r²SCAN+SOC run on ScCuIn (P63/mmc), Y(Sc), sublattice concentration 1/12 finished: density of states within about 0.4 eV of the Fermi energy = 0.637 states/eV per atom
r²SCAN+rVV10 run on YNiSiN(100) surface (P4/nmm), d_slab = 5.4 Å finished: surface energy σ = 2.08 J/m²